Simulation summary

crystal & symmetry & case & method & remark & result \\
\hline
Rb$_{2}$TlAuH$_{6}$ & Fm-3m, cubic & - & DFT (PBEsol) & - & density of states within about 0.2 eV of the Fermi level 0.182 states/eV per atom; shear modulus (Hill average) 20.56 GPa; Young's modulus (Hill average) 49.08 GPa; Poisson's ratio (Hill average) 0.194; longitudinal speed of sound in a polycrystal 2.904 km/s; transverse speed of sound in a polycrystal 1.790 km/s \\
WAs & I4$_{1}$md, tetragonal & - & HISS+SOC & - & density of states within about 0.2 eV of the Fermi level 0.438 states/eV per atom; mean Fermi velocity 5.294 10⁵ m/s \\
C49 hafnium digermanide & - & ε_[001] = -1%, uniaxial & DFT (PBEsol) & - & density of states within about 0.2 eV of the Fermi level 0.275 states/eV per atom; energy relative to the unstrained cell 0.876 meV/atom; uniaxial stress, positive in tension -1.718 GPa \\
Zr$_{2}$WTi$_{2}$C$_{5}$ & R3m, rhombohedral & ε_[0001] = +2%, uniaxial & OFR2 & - & density of states within about 0.2 eV of the Fermi level 0.226 states/eV per atom \\
BaSrMgGa$_{2}$Bi$_{4}$ & Cm, monoclinic & - & mBEEF & doubtful & density of states within about 0.2 eV of the Fermi level 0.213 states/eV per atom \\
Ti$_{3}$S$_{2}$Te$_{4}$ & P3m1, trigonal & - & rev-vdW-DF2 & - & density of states within about 0.2 eV of the Fermi level 0.485 states/eV per atom \\
Fe$_{3}$Ni & P4/mmm, tetragonal & - & DFT (PBEsol) & doubtful: two programs disagree under PBEsol & density of states within about 0.2 eV of the Fermi level 1.133 states/eV per atom \\
PtCuF$_{4}$ & Immm, orthorhombic & ε_[100] = -1.5%, uniaxial & r2SCAN+D3(BJ) & - & density of states within about 0.2 eV of the Fermi level 0.252 states/eV per atom; spin polarisation near the Fermi level -82.70 %; largest spin moment on one atom 0.555 μB \\
RuZrNbN$_{2}$ & R3m, rhombohedral & - & AM05 & - & density of states within about 0.2 eV of the Fermi level 0.563 states/eV per atom \\
FeAlGe & P4/nmm, tetragonal & - & DFT (PBEsol) & - & density of states within about 0.2 eV of the Fermi level 0.642 states/eV per atom; shear modulus (Hill average) 78.16 GPa; Young's modulus (Hill average) 198.3 GPa; elastic constant C11 255.1 GPa; elastic constant C12 53.45 GPa; elastic constant C13 97.58 GPa \\
V$_{6}$GePb & Pm-3, cubic & 6 GPa & DFT (PBEsol) & - & density of states within about 0.2 eV of the Fermi level 1.470 states/eV per atom \\
Ta$_{2}$NbRe$_{4}$ & C2/m, monoclinic & - & r2SCAN-L & - & density of states within about 0.2 eV of the Fermi level 0.611 states/eV per atom \\
A15 V3Ir & Pm-3n & +4.5% shear strain between [110] and [001] & MS2 & doubtful & density of states within about 0.2 eV of the Fermi level 0.621 states/eV per atom \\
Hf$_{4}$MnFe$_{3}$ & P4/mmm, tetragonal & 4 GPa & revTPSS & - & density of states within about 0.2 eV of the Fermi level 0.472 states/eV per atom; spin polarisation near the Fermi level -32.84 %; largest spin moment on one atom 0.371 μB \\
CoNi$_{7}$ & Fm-3m, cubic & - & hybrid DFT (HSE06) & - & density of states within about 0.2 eV of the Fermi level 0.444 states/eV per atom; spin polarisation near the Fermi level -45.57 %; largest spin moment on one atom 2.121 μB \\
WReS$_{2}$Se$_{2}$ & P-6m2, hexagonal & - & r2SCAN+rVV10 & - & density of states within about 0.2 eV of the Fermi level 0.376 states/eV per atom \\